Calculated properties

[r2SCAN shifted to the HSE06 gap] Sc2CrNpO8 (Cmmm): theoretical excess of the optical onset over the energy gap = 0.41 eV, photon energy hν at the 10 per micron onset of direct absorption = 3.42 eV, 589 nm absorption coefficient due to k-conserving transitions = 0.00 per μm, photovoltaic efficiency limit of a 0.5 μm film from direct optical transitions = 6.2 %
[r2SCAN+rVV10 shifted to the HSE06 gap] NaPbBiS3 (P21/m): theoretical excess of the optical onset over the energy gap = 0.49 eV, photon energy hν at the 10 per micron onset of direct absorption = 2.70 eV, 589 nm absorption coefficient due to k-conserving transitions = 0.84 per μm, photovoltaic efficiency limit of a 0.5 μm film from direct optical transitions = 16.7 %